triclinic In$_8$W(PF$_6$)$_7$F$_6$ (P$\bar{1}$); r2SCAN; formation energy per atom: -2.62 eV/atom
triclinic NiAsO$_3$ (P1); r²SCAN+U; volume increase of the Li-filled structure relative to the unfilled host: 18.1 %; average Li insertion potential vs. Li metal: 1.98 V; energy above the convex hull of competing phases when fully loaded with lithium: 140 meV/atom; average binding energy per Li atom in the voids: 1.98 eV
BaGa(BO3)F2 (P63/m); r²SCAN+rVV10; bulk modulus B$_0$: 84 GPa
double perovskite Sr$_2$YSbO$_6$; r2SCAN; bulk modulus B$_0$: 145 GPa